We ran r²SCAN on tetragonal TaRuRhGa (No. 119) and found that its ε2 at 0.5 eV excluding the intraband (Drude) term is 3.8, its ε2 at 0.75 eV excluding the intraband (Drude) term is 6.7, its ε2 at 1 eV excluding the intraband (Drude) term is 9.3, its ε2 at 1.25 eV excluding the intraband (Drude) term is 12, its ε2 at 1.5 eV excluding the intraband (Drude) term is 13 and its ε2 at 2 eV excluding the intraband (Drude) term is 20. We ran r²SCAN on ZrNb3 (Cmcm) and found that its ε2 at 0.5 eV excluding the intraband (Drude) term is 159, its ε2 at 0.75 eV excluding the intraband (Drude) term is 86, its ε2 at 1 eV excluding the intraband (Drude) term is 44, its ε2 at 1.25 eV excluding the intraband (Drude) term is 29, its ε2 at 1.5 eV excluding the intraband (Drude) term is 21 and its ε2 at 2 eV excluding the intraband (Drude) term is 15.